Relaxed structures from a DFT study of the gas-phase protolysis Nb(CH3O)5 + HI → Nb(CH3O)4I + CH3OH

They can include metastable forms and fragments. Learned potentials proposed many of the starting structures.

A free molecule (4 C, 12 H, 1 I, 1 Nb and 4 O atoms, singlet), relaxed in ωB97X-D3(BJ):
22
pbc="F F F"
Nb 0.192 -0.026 -0.011
C -1.716 -2.385 0.121
H -2.801 -2.195 0.08
H -1.503 -3.339 -0.386
H -1.4 -2.453 1.175
O -1.032 -1.342 -0.544
C 1.086 0.984 -2.916
H 2.154 0.739 -2.793
H 0.986 2.062 -3.126
H 0.678 0.415 -3.767
O 0.386 0.654 -1.749
C -1.061 2.74 0.019
H -0.842 2.742 -1.061
H -2.149 2.826 0.168
H -0.568 3.605 0.493
O -0.596 1.551 0.625
C 1.085 -1.26 2.807
H 0.744 -2.283 3.039
H 0.911 -0.617 3.686
H 2.164 -1.282 2.581
O 0.38 -0.756 1.708
I 2.901 -0.378 -0.149

The products' complex (5 C, 16 H, 1 I, 1 Nb and 5 O atoms, singlet), relaxed in ωB97X-D3(BJ):
28
pbc="F F F"
Nb 0.447 0.339 0.059
C -2.316 1.527 1.155
H -2.333 0.929 2.082
H -2.259 2.593 1.43
H -3.252 1.362 0.592
O -1.216 1.172 0.368
C 0.677 -0.7 -2.782
H 1.641 -1.133 -2.465
H 0.816 -0.16 -3.733
H -0.041 -1.523 -2.948
O 0.184 0.189 -1.809
C 1.2 3.188 0.79
H 0.169 3.502 0.555
H 1.908 3.893 0.327
H 1.339 3.199 1.883
O 1.448 1.89 0.298
C 2.527 -2.012 0.537
H 2.056 -2.927 0.136
H 3.587 -1.995 0.233
H 2.467 -2.031 1.638
O 1.879 -0.875 0.044
C -2.15 -1.634 -0.45
H -2.5 -2.661 -0.635
H -2.143 -1.065 -1.388
H -2.816 -1.133 0.268
O -0.801 -1.659 0.033
I 0.27 -0.344 2.817
H -0.789 -1.933 0.966
